- Cu2InAlTe4 in I-4: hybrid DFT (HSE06) lattice constant a 6.160 Å, lattice constant c 12.27 Å, density 5.559 g/cm³, mean distance to the nearest neighbour 2.635 Å, shortest distance between two atoms 2.603 Å